Calculated properties

formula	space group	system	theory	remark	result	experiment
SnSi2	#141	(100)-oriented surface, slab thickness 4.1 Å, H-passivated	HSEsol	-	calculated smallest direct gap 2.004 eV	-
Cs2PbSnBrCl5	#123	-	PET-OMAD-S (machine-learned potential)	-	elastic constant C44 4.72 GPa; maximum zone-centre vibrational frequency of the computational cell 251.1 cm⁻¹	-
LaCuSi	#194	Ga-on-Si substitution, site fraction 1/8	DFT (PBEsol)	-	a 4.200 Å; c lattice constant 8.196 Å; avg. dopant–NN distance (3 neighbors) 2.481 Å; volumetric strain based on volume per atom 0.661 %	-
ordered Cd0.5Hg0.5Se0.5Te0.5	#160	-	TPSS	-	calculated highest occupied to lowest unoccupied eigenvalue gap 0.000 eV	-
CrSi	#198	(001)-oriented surface, slab thickness = 9.1 Å	DFT (r2SCAN)	doubtful: it includes the strain energy of another functional's geometry	surface formation energy 2.28 J/m^2	-
HfZr3	P63/mmc	Ta substituting for Hf, 1 in 6	DFT (PBEsol)	-	density of states within about 0.4 eV of the Fermi energy 1.065 states/eV per atom	-
Li2AgCl3	#71	(010)-oriented surface, slab thickness = 7.9 Å	DFT (PBEsol)	-	average nearest-neighbour interatomic distance 2.525 Å; height difference between the highest and lowest nuclei in the film 5.391 Å; shortest interatomic distance d_min 2.423 Å	-
Cu6Zn	#12	(100)-oriented surface, slab thickness = 10.3 Å	PBEsol+D3(BJ)	-	calculated energy gap 0.00 eV	-
ZrSnS4	P2/m	sheet, 4 layers	PBE+D3(BJ)	-	electron affinity 6.39 eV	-
CsYCdTe2Se	#63	-	DFT (PBE)	-	calculated density 5.076 g/cm^3; average nearest-neighbour interatomic distance 2.987 Å; a 4.489 Å; b 17.00 Å; c lattice constant 11.46 Å; avg. distance from Se to its 3 NNs 2.821 Å	-
RuNiSi2	#4	(100)-oriented surface, slab thickness = 13.7 Å	DFT (PBEsol)	-	surface formation energy 2.81 J/m^2	-
NiCuAl	#8	-	PET-OMat-S (machine-learned potential)	-	E_form -0.28 eV atom⁻¹	-
TiV3O8	#65	Cl-on-O substitution (site 3 of 3), site fraction 1/16	WC	-	density of states within about 0.4 eV of the Fermi energy 0.368 states/eV per atom; spin polarization ratio near the Fermi energy 90.65 %; net μ_spin per cell 7 μB; maximum site-projected spin moment 1.204 μB	-
Mn	#225	(111)-oriented surface, slab thickness = 6.1 Å	DFT (PBE)	doubtful	surface formation energy 2.72 J/m^2	-
α-cristobalite SiO2	P41212	-	DFT (PBEsol)	-	calculated largest energy gap near the Fermi level 5.515 eV; calculated highest occupied to lowest unoccupied eigenvalue gap 5.515 eV	SiO2 (amorphous, fused silica): band gap = 9.0 eV (298 K)
InGaAlN3	#156	Ge-on-Al substitution, site fraction 1/4	revPBE+D3(BJ)	-	calculated largest energy gap near the Fermi level 0.540 eV; calculated highest occupied to lowest unoccupied eigenvalue gap 0.000 eV	-
HfTe2	-	sheet	r²SCAN+rVV10	doubtful: differences from other cells or methods may come from unequal k-meshes, smearings or other settings	mean 2D Young's modulus 53.33 N/m	-
Mg5ZnS2Se3Te	#6	-	LAK	doubtful: it includes the strain energy of another functional's geometry	Zn6S2Se3Te–Mg6S2Se3Te mixing energy (Pm endmembers as reference) 13.35 meV atom⁻¹	-
Nb5VN3	Cm	-	DFT (PBE)	-	calculated energy gap 0.00 eV	-
AlTaO4	#12	(001)-oriented surface, slab thickness = 12.3 Å	DFT (PBEsol)	-	surface formation energy 0.89 J/m^2	-
ordered Sn0.4Ge0.6Se0.2Te0.8	#8	(010)-oriented surface, slab thickness = 6.3 Å	DFT (r2SCAN)	doubtful: the k-mesh, or the interpolation on it, may be too coarse	electron affinity 4.17 eV	-
L10 PdAu	-	-	r²SCAN+rVV10	doubtful	density of states within about 0.4 eV of the Fermi energy 0.635 states/eV per atom	-
TiWGe	#189	(10-10)-oriented surface, slab thickness = 12.1 Å	DFT (PBE)	-	density of states within about 0.2 eV of the Fermi energy 0.776 states/eV per atom	-
ordered TiAl0.5Ga0.5O3	#146	-	vdW-DF2	doubtful: it includes the strain energy of another functional's geometry	AlGa3O6–Ti3AlO6 mixing energy (R3 endmembers as reference) 58.50 meV atom⁻¹	-